r2SCAN meta-GGA predicts that wurtzite SiC (strained +4.5% in shear between [11-20] and [1-100]) has a static dielectric constant κ of 10.0. Experimentally, unstrained SiC (wurtzite, P63mc) has a static permittivity of 9.66 (six-layer hexagonal cell).

PET-OMat-S (machine-learned potential) predicts that ordered Si0.875Ge0.125 (#215) has an E_form of 0.01 eV atom⁻¹.

r2SCAN meta-GGA gives TiCu3 (P4/mmm) (remark: doubtful) a density of states N(E) averaged over approximately EF ± 0.4 eV of 1.057 states/eV per atom, a spin polarisation in the vicinity of the Fermi level of 31.60 % and a largest single-site spin moment (m_max) of 0.952 Bohr magnetons.

GGA-PBEsol predicts that WTiV2C4 (Pmm2) has a compression modulus of 300 GPa.

HSE06 hybrid DFT gives RuRh3Al4 (P4/mmm) (on the lattice of RuCo3Al4) a frequency of the lowest Γ-point optical mode (negative values denote imaginary frequencies) of 119.8 cm⁻¹.

GGA-PBEsol predicts that TiCo2Al2 (I4/mmm) (at 2 GPa) has a lattice parameter along the a axis of 2.739 Å, a cell parameter along the c axis of 17.09 Å, a ρ of 5.689 g/cc, a mean distance to the closest neighbouring atom of 2.491 Å, a shortest bond length from Co to its first coordination sphere of 2.390 Å and a largest Co–ligand distance in the first coordination shell of 2.931 Å.

PET-OMAD-S (machine-learned potential) predicts that W3Ta (#123) has a compression modulus of 266 GPa.

r2SCAN+rVV10+SOC gives Mg2Al5In (C222) a volume of 18.3 A^3/atom.

PET-OMat-S (machine-learned potential) gives MoNi5 (#189) (remark: without LO-TO splitting) a highest phonon wavenumber at q = 0 (without LO–TO splitting) of 287 cm⁻¹.

PET-MAD-S 1.6 (machine-learned potential) predicts that Mg4GeS5 (#79) has a single-crystal elastic constant C44 of 45.06 GPa, a νH of 0.228, a polycrystalline P-wave velocity of 6.810 km/s, a vt (polycrystal) of 4.042 km/s and a θD from elastic constants of 505.2 K.

r2SCAN meta-GGA predicts that Tl2MgSiS4 (#121) has an orientationally averaged effective hole mass (harmonic average) of 0.720 m₀.

optB88-vdW predicts that Cd4HgTe5 (I-4m2) (remark: doubtful: it includes the strain energy of another functional's geometry) has an E_form of -0.33 eV atom⁻¹.

GGA-PBEsol gives MnAlSn (#62) a volume of 15.2 A^3/atom.

r2SCAN meta-GGA gives Sn5Si2C (P3m1) an E_form of 0.42 eV atom⁻¹.

PET-OMat-S+D3(BJ) (machine-learned potential) predicts that AgZnAlTe3 (Cm) has a Hill-averaged shear modulus GH of 16.05 GPa, a Hill-averaged Young's modulus of 43.30 GPa, a νH of 0.349, a polycrystalline P-wave velocity of 3.558 km/s, a vt (polycrystal) of 1.713 km/s and a θD from elastic constants of 185.5 K.

r2SCAN+rVV10 gives Pd5Zn (Cmmm) a volume of 14.4 A^3/atom.

LAK gives Li3PS4 (#215) an E_form of -1.11 eV atom⁻¹.

r2SCAN meta-GGA gives Ta2Si (#140) (+1.5% (001) biaxial strain) a volume of 16.3 A^3/atom.

LAK predicts that ordered In0.2Al0.8P (#82) has a volume of 21.8 A^3/atom.

GGA-PBEsol predicts that Ag3TaS2Te2 (#5) (at the lattice parameters of Ag3BiS2Te2) has a frequency of the lowest Γ-point optical mode (negative values denote imaginary frequencies) of 32.26 cm⁻¹.

PET-OMat-S (machine-learned potential) predicts that In2PAs (R3m) (+3% biaxial strain in the (0001) plane) has a volume of 29.3 A^3/atom.

r2SCAN meta-GGA gives Sc2TiNb3Mo3Ga3 (Cmm2) a volume of 17.0 A^3/atom.

WC gives CaRu2Al3 (#123) a density of states N(E) averaged over approximately EF ± 0.2 eV of 0.569 states/eV per atom.

DFT-LDA gives IrIn6 (#123) (remark: doubtful) a density of states N(E) averaged over approximately EF ± 0.2 eV of 0.495 states/eV per atom.